At the hybrid DFT (HSE06) level, SrAlB2O6 (R-3, no. 148) shows a D(E) averaged from about 0.2 eV below to about 0.2 eV above E_F of 0.426 states/eV per atom.
According to SCAN, Pd2AsTe (P-6m2) has a D(E) averaged from about 0.2 eV below to about 0.2 eV above E_F of 0.486 states/eV per atom and a mean Fermi velocity ⟨v_F⟩ of 6.041 10⁵ m/s.
According to DFT (r2SCAN), GaAlO2 (R-3m, no. 166) (+2.4% uniaxial strain along [1-100]) has a D(E) averaged from about 0.2 eV below to about 0.2 eV above E_F of 0.016 states/eV per atom, a strain energy of 5.935 meV/atom and a uniaxial stress (tension positive) of 7.511 GPa.
At the hybrid DFT (HSE06) level, Pt2CuSi (P4/mmm) (on the lattice of Rh2CuSi) shows a D(E) averaged from about 0.2 eV below to about 0.2 eV above E_F of 0.277 states/eV per atom and a mean Fermi velocity ⟨v_F⟩ of 7.443 10⁵ m/s.
At the hybrid DFT (HSE06) level, Y2AuAg (Amm2, no. 38) shows a D(E) averaged from about 0.2 eV below to about 0.2 eV above E_F of 0.634 states/eV per atom and a mean Fermi velocity ⟨v_F⟩ of 4.068 10⁵ m/s.
According to DFT (r2SCAN), GeSi6C (R3m, no. 160) (at 5 GPa) has a D(E) averaged from about 0.2 eV below to about 0.2 eV above E_F of 0.034 states/eV per atom.
At the rMS-RPBEl level, TaW4Ru (P-3m1, no. 164) shows a D(E) averaged from about 0.2 eV below to about 0.2 eV above E_F of 0.732 states/eV per atom.
According to WC, Ga2Al3N3P2 (R3m, no. 160) has a D(E) averaged from about 0.2 eV below to about 0.2 eV above E_F of 0.090 states/eV per atom.